hybrid DFT (HSE06) run on LaBS3 (P21/m, No. 11), (100) face, thickness t = 10.0 Å finished: surface energy = 0.2 J/m2
r2SCAN+SOC run on Ti3Al7 (P-1, No. 2) finished: DOS within ~0.4 eV of E_F = 0.437 states/eV per atom